| Crystal | Space group | Case | Theory | Remark | V/N [Å³/atom] |
|---|---|---|---|---|---|
| Fe3 N1 Rh1 | #221 | -0.8% isotropic strain within the (111) plane | PBE | doubtful | 11.4 |
| YHF | F-43m | - | PBE | - | 13.2 |